{"formula": "YAgSeTe", "sg": "Cmm2", "case": "neutral Y self-interstitial, 32-site supercell, all Δμ = 0 relative to the elemental phases", "xc": "DFT-r2SCAN", "ΔEf [eV]": -0.19}
{"formula": "HfTi4Se8Te2", "sg": "P-3m1", "case": "neutral Ti self-interstitial, supercell of 45 atoms", "xc": "r2SCAN+D3(BJ)", "density of states within about 0.4 eV of the Fermi energy [states/eV per atom]": 0.442}
{"formula": "Th2Pd2In", "sg": "P4/mbm", "xc": "PET-MAD-S 1.6 (machine-learned potential)", "formation energy from the elements [eV per atom]": -0.89}
{"formula": "TaVPt14", "sg": "P4/mmm", "case": "neutral vanadium antisite on the Pt site (site 1 of 5), supercell of 32 atoms", "xc": "DFT-PBEsol", "density of states within about 0.4 eV of the Fermi energy [states/eV per atom]": 0.980, "spin polarization near the Fermi level [%]": 12.94, "M_tot per cell [Bohr magnetons]": 1.335, "largest local magnetic moment (spin contribution) [Bohr magnetons]": 0.700}